With PBE+D3(BJ), we obtain for the (110) surface of zinc-blende InP (F-43m) (8.4 Å film) a surface energy of 0.80 J m⁻². In the lab, it shows a surface energy of 0.86 J/m² (single crystal, (110) face, indentation bend fracture).

Calculations on the (101) face of TlGaTe2 (thallium gallium telluride) (I4/mcm, No. 140) (5.3 Å film) with CHGNet 0.3.0 (machine-learned potential) yield a surface energy of 0.03 J m⁻².

With GGA-PBEsol, we obtain for the (100) surface of Sn3Ge2 (P4/mbm) (12.0 Å film) (remark: doubtful: it includes the strain energy of another functional's geometry) a surface energy of 0.46 J m⁻².

Calculations on the (110) face of B3 ZnO (4.8 Å film) with GGA-PBEsol yield a surface energy of 1.09 J m⁻².

Calculations on the (110) face of L10 MnGa (P4/mmm, No. 123) (9.4 Å film) with MACE-MPA-0 (machine-learned potential) yield a surface energy of 1.28 J m⁻².

Calculations on the (0001) face of Rh3Si2 (rhodium silicide) (P-3m1, No. 164) (20.2 Å film) with GGA-PBE (remark: doubtful: it includes the strain energy of another functional's geometry) yield a surface energy of 1.69 J m⁻².

With GGA-PBE, we obtain for the (100) face of InCu3O2 (indium copper oxide) (P2, No. 3) (13.7 Å film) a surface energy of 0.39 J m⁻².

With GGA-PBE, we obtain for the (100) surface of LaNiBN (P4/nmm) (3.8 Å film) a surface energy of 1.41 J m⁻².